Calculated properties

r²SCAN with spin–orbit coupling run on In3GeO6 (space group Cmc2_1, no. 36) (remark: The undoped crystal's own electrons and holes change the coefficient by 10 μV/K or more up to 10²¹ per cm³ at 300 K, up to 10²¹ at 600 K and up to 10²¹ at 900 K, and the second set's often at heavier doping and lower temperature too. Those values, of which some even have their sign reversed, hang on the overlap, and on giving electrons and holes the same relaxation time. r2SCAN can close a real gap. HSE06 gives these bands no gap) finished: Seebeck coefficient along c at zero doping and T = 300 K = -2 μV K⁻¹, Seebeck coefficient along c at zero doping and T = 600 K = -4 μV K⁻¹, Seebeck coefficient along c at zero doping and T = 900 K = -5 μV K⁻¹